Computed values

AlYLa$_2$O$_6$ (R-3, No. 148)
functional: PBE
remark: doubtful
mean electron mass: 3.25 electron masses

4H-silicon carbide, +1.5% biaxial strain in the (0001) plane
functional: RPBE
lowest optical phonon at the zone centre (negative if imaginary): 193.7 cm⁻¹

AlInN2 (P4/nmm)
functional: PBE
shear modulus (Hill average): 92.46 GPa
Young's modulus (Hill average): 236.5 GPa
elastic constant C11: 385.0 GPa
elastic constant C12: 51.45 GPa
elastic constant C13: 120.8 GPa

α-titanium, +3.6% shear strain between [0001] and [1-100]
functional: PBEsol
remark: doubtful: differences from other cells or methods may come from unequal k-meshes, smearings or other settings; without LO-TO splitting
top optical phonon: 195 cm⁻¹